Computed values

With MACE-MPA-0 (machine-learned potential), we obtain for Pt2Ni2SiGe3 (Pm) a G_H of 54.73 GPa and a VRH-averaged elastic modulus E of 145.5 GPa.
Calculations on In4GaBSb6 (Cm) with PET-OMAD-S (machine-learned potential) yield a G_H of 21.03 GPa, a VRH-averaged elastic modulus E of 55.05 GPa, a ν (Hill average) of 0.309, an empirical-model Hv of 3.176 GPa, a longitudinal wave velocity of the polycrystalline aggregate of 3.618 km s⁻¹ and a transverse wave speed c_T in a polycrystalline solid of 1.904 km s⁻¹.
With r²SCAN, we obtain for spinel CdAl2Se4 a G_H of 29.06 GPa, a VRH-averaged elastic modulus E of 76.83 GPa, a single-crystal elastic constant C11 of 90.57 GPa, a single-crystal elastic constant C12 of 62.60 GPa and a single-crystal elastic constant C44 of 47.20 GPa.
Calculations on K2PdC2 (P-3m1, No. 164) with LDA yield a G_H of 18.24 GPa, a VRH-averaged elastic modulus E of 48.04 GPa, a single-crystal elastic constant C11 of 44.07 GPa, a single-crystal elastic constant C12 of 22.05 GPa and a single-crystal elastic constant C13 of 13.33 GPa.
With PBEsol, we obtain for Ce3TiO8 (C2/m, No. 12) a G_H of 45.47 GPa, a VRH-averaged elastic modulus E of 126.8 GPa, a ν (Hill average) of 0.394, a longitudinal wave velocity of the polycrystalline aggregate of 6.188 km s⁻¹ and a transverse wave speed c_T in a polycrystalline solid of 2.585 km s⁻¹.
With GFN1-xTB (tight binding), we obtain for Sn6N (P-31c, No. 163) a G_H of 74.32 GPa, a VRH-averaged elastic modulus E of 197.4 GPa, a single-crystal elastic constant C11 of 295.4 GPa, a single-crystal elastic constant C12 of 149.1 GPa, a single-crystal elastic constant C13 of 131.8 GPa and a single-crystal elastic constant C33 of 303.9 GPa.
Calculations on CuPt-ordered In2PAs (R3m, No. 160) with PET-OMat-S+D3(BJ) (machine-learned potential) yield a G_H of 28.04 GPa, a VRH-averaged elastic modulus E of 72.54 GPa, a single-crystal elastic constant C11 of 102.1 GPa, a single-crystal elastic constant C12 of 39.65 GPa, a single-crystal elastic constant C13 of 33.17 GPa and a single-crystal elastic constant C33 of 110.4 GPa.
Calculations on Ti4VCN4 (Immm) with GFN1-xTB (tight binding) yield a G_H of 113.3 GPa, a VRH-averaged elastic modulus E of 295.3 GPa, a ν (Hill average) of 0.303, a longitudinal wave velocity of the polycrystalline aggregate of 8.235 km s⁻¹, a transverse wave speed c_T in a polycrystalline solid of 4.381 km s⁻¹ and a Debye temperature Θ_D from the average sound velocity of 707.8 K.
With PBE, we obtain for Sc3InN4 (Pm-3m, No. 221) a G_H of 129.9 GPa, a VRH-averaged elastic modulus E of 316.9 GPa, a single-crystal elastic constant C12 of 115.8 GPa, a single-crystal elastic constant C44 of 146.5 GPa and a transverse wave speed c_T in a polycrystalline solid of 4.937 km s⁻¹.
Calculations on CsCl-type RuSi (Pm-3m) with PBEsol yield a G_H of 120.7 GPa, a VRH-averaged elastic modulus E of 316.3 GPa and an energy relative to the P213 phase of -10.47 meV per atom.
With PET-OMat-S (machine-learned potential), we obtain for Mn2NiCu (R3m, No. 160) a G_H of 90.69 GPa, a VRH-averaged elastic modulus E of 230.4 GPa, a single-crystal elastic constant C11 of 317.8 GPa, a single-crystal elastic constant C12 of 102.0 GPa, a single-crystal elastic constant C13 of 82.50 GPa and a single-crystal elastic constant C33 of 336.8 GPa.
With PET-OMAD-S (machine-learned potential), we obtain for CuTaTe3 (Amm2, No. 38) a G_H of 22.13 GPa and a VRH-averaged elastic modulus E of 58.39 GPa.